First-principles data

At the SevenNet-l3i5 (machine-learned potential) level, Cu$_3$FeSe$_4$ [P-43m] shows an atomic volume of 22.2 A^3/atom.